MACE-MPA-0 (machine-learned potential) gives monoclinic Zr2Hf2S3O3 (Cm, #8) an elastic Debye temperature of 311.3 K.

SevenNet-0 (machine-learned potential) predicts that orthorhombic Zn11Ca2Ba (Immm, #71) has an elastic Debye temperature of 150.9 K.

PBEsol predicts that Ca2PbBr6 (P-31m) has an elastic Debye temperature of 155.7 K.

PBEsol predicts that Ag2TeS (Cmc21) has an elastic Debye temperature of 161.9 K.

PET-MAD-S 1.6 (machine-learned potential) gives tetragonal WCs2OBrCl4 (I4mm, #107) an elastic Debye temperature of 137.5 K.

SevenNet-0 (machine-learned potential) predicts that MgZnSiO4 (Imma) has an elastic Debye temperature of 585.5 K.

SevenNet-0 (machine-learned potential) gives monoclinic Ru2CaSO5 (Cm, #8) an elastic Debye temperature of 323.1 K.

r²SCAN gives Ca2CuAu (Cmmm) an elastic Debye temperature of 218.7 K.

r²SCAN gives cubic Mn2TiSb (Fm-3m, #225) (remark: doubtful) an elastic Debye temperature of 276.6 K.

HSE06 gives monoclinic Bi2AuAg2K2Fr (C2/m, #12) an elastic Debye temperature of 120.3 K.

PBEsol predicts that tetragonal GaNi2Si (P4/mmm, #123) has an elastic Debye temperature of 378.3 K.

PBEsol gives orthorhombic AlInPAs (P222_1, #17) an elastic Debye temperature of 328.9 K.

PBEsol gives cubic AlIrMn2 (F-43m, #216) (remark: doubtful) an elastic Debye temperature of 465.0 K.

HSE06 predicts that monoclinic Al3Pt2Sr2 (C2/m, #12) has an elastic Debye temperature of 288.0 K.

PBEsol gives monoclinic Ge2SbTe4 (C2/m, #12) an elastic Debye temperature of 169.2 K.

MACE-MPA-0 (machine-learned potential) gives monoclinic Ta2Zr4Si5 (C2/m, #12) an elastic Debye temperature of 353.5 K.